Calculated properties

[PBEsol] CaGa (Cmcm), Sn substituting for Ga, 8.33% Sn: density of states within about 0.4 eV of the Fermi energy = 0.516 states/eV per atom